First-principles data

We ran rev-vdW-DF2//r2SCAN+rVV10 on the reaction Cl* + H* → HCl(g) (recombinative desorption) at neighbouring atoms of two dimers in one row (Si-Cl and Si-H) on otherwise clean silicon(001)-2×1, strained by −3.0% in-plane (2.22 nm² surface cell) (remark: not checked against measurements; a state with two lone dangling bonds may have a lower, spin-polarized form) and found that its reaction energy to the separated products is 2.19 eV.
We ran rev-vdW-DF2 on the reaction Mo(PhEt)* → Mo(cyclo[C(CHCH3)CHCHCHCHCH])* + H* on Mo(111) (PhEt: ethylbenzene) and found that its C-H bond length in the transition state (breaking bond) is 1.48 Å, its abs(ν_imag) at the TS, rigid slab is 610 cm⁻¹, its total net Bader charge of the adsorbed species in the TS geometry is -1.05 e and its zero-point vibrational energy correction to the forward reaction barrier is -0.24 eV.
When a vacuum-separated ZrO2 (110) slab containing 8 cation planes and constructed from the non-centrosymmetric orthorhombic structure (space group Pca2_1) (polarization along c, HF adsorbed on both sides, 3 per side per 37 Å² surface cell) is calculated with one-shot HSE06 on r2SCAN+rVV10 orbitals and geometries (remark: not checked against measurements; sensitive to the arrangement of H), the ionization potential change ΔI compared with the bare slab (bulk valence band top to vacuum level, both faces averaged) is 1.76 eV.
We ran hybrid DFT (HSE06) on a vacancy on the Al sublattice adjacent to Al-site Zr (V_Al–Zr_Al) in aluminum nitride (lowest-energy structure on the migration pathway) (remark: a rival form or path lies close; not checked against measurements) and found that its defect relaxation volume in charge state -2 at E_F = E_VBM is 10.7 Å³ and its defect relaxation volume in charge state -2 at E_F = E_CBM is -3.3 Å³.
When gas-phase CH3OH activation by Rh(acac) leading to the oxidative addition product RhH(CH3O)(acac) (acac: acetylacetonate) is calculated with ωB97M-V//ωB97X-D3(BJ) (remark: this method missed its lab check on activation energies; a ground state's spin is unsure), the enthalpy of activation at 298 K (triplet pathway, from separated reactants) is 54.9 kJ mol⁻¹.
When an O atom (neighbours In at 2.08 Å (which has 5 O), In at 2.09 Å (5 O), In at 2.14 Å (6 O); 2.43 Å from the defect) at an O vacancy holding one H (charge +1; as H on metal; the missing O was bonded to 3 In and 1 Ga; nearest metals Ga at 1.9 Å, In at 2.2 Å, In at 2.5 Å, In at 2.8 Å and In at 3.2 Å) in amorphous oxide of In and Ga in the atomic ratio 1:1 is calculated with r2SCAN ΔSCF (remark: not checked against measurements; a learned potential made the glass; without the cell's charged background, about 0.2 eV higher per unit of positive charge), the O 1s binding energy relative to the average for oxygen in the defect-free film is -0.32 eV.
We ran r2SCAN+rVV10 on rescaled PBEsol geometries on the (5 5 3) nickel disilicide surface (fluorite structure, unreconstructed, terrace ending in a whole Si-Ni-Si layer, vicinal to (111), second lowest-energy edge termination in PBEsol at midway chemical potentials, whose least coordinated atom is Ni with 4 neighbours, with 1 fewer Si atom per period than the crystal and its terraces would have) (remark: not checked against measurements) and found that its surface energy (chemical potentials midway between the pure elements' limits) is 1.54 J m-2.
We ran r2SCAN-D4//ωB97X-D3(BJ) on the gas-phase dissociation SeCl(OiPr) → SeCl + OiPr (remark: not checked against measurements) and found that its 0 K bond dissociation energy is 2.28 eV.
When a F interstitial defect adjacent to a substitutional Sn atom (F_i–Sn_Ge) in germanium (at the measured lattice, charge -1, atom: F with 1 Sn at 2.33 Å and 9 Ge at 2.47 to 2.94 Å, part of the defect) is calculated with PBEsol ΔSCF on r2SCAN geometries (remark: such values missed their lab check, which had only other elements; one k-point can split like atoms by about 0.3 eV), the F 1s XPS chemical shift vs. interstitial F (q = -1) is 0.15 eV.
When an M-phase (P21/c) Hf0.5Zr0.5O2 (111) film with 6 layers of metal ions and vacuum on both sides (Hf and Zr alternating from plane to plane, clean and uncapped) is calculated with r2SCAN+rVV10 (remark: not checked against measurements), the average Bader charge per cation in cation layer 1 from each surface, both sides averaged is 2.63 e, the average Bader charge per cation in cation layer 2 from each surface, both sides averaged is 2.66 e and the average Bader charge per cation in cation layer 3 from each surface, both sides averaged is 2.66 e.
We ran r2SCAN+rVV10 on a C atom (bonded to 2 H and C, and to O of the surface) of intact adsorbed C2H4 on bare amorphous InGaZnO4 (coverage 0.86 per nm²) (remark: one small patch, and a learned potential made the glass; a bond of the surface opens) and found that its C–H bond length is 1.10 Å, its bonded C–C distance is 1.53 Å, its interatomic distance of the C-O bond (adsorbate to substrate) is 1.41 Å and its vertical distance above the highest heavy atom of the adsorbate-free surface is 0.9 Å.
We ran PBEsol + a wind-force scattering model on the vacancy-mediated Al self-diffusion jump in Re2Al [#139] (hop length 2.98 Å, hop vector (-1, 0, 0) in units of the lattice vectors a, b, c) (remark: the same calculation in r2SCAN missed its lab check; the calculated sign isn't robust; its sign is often wrong in transition metals) and found that its wind effective charge–resistivity product K for current along the hop direction (negative if the atom is pushed with the electrons) is 17 μΩ-cm.